Calculated properties

Calculations on CrMo2WC4 in Pmm2, #25 (Pmm2 atomic arrangement with 22% mixed pairs) with TM (remark: doubtful: it includes the strain energy of another functional's geometry) yield an energy relative to the Pmm2 order with 44% unlike pairs of 0.538 meV/atom. With PET-OMAD-S (machine-learned potential), we obtain for GaAlNAs in Pmm2, #25 (Pmm2 atomic arrangement with 67% mixed pairs) an energy relative to the Pmm2 order with 44% unlike pairs of -2.701 meV/atom.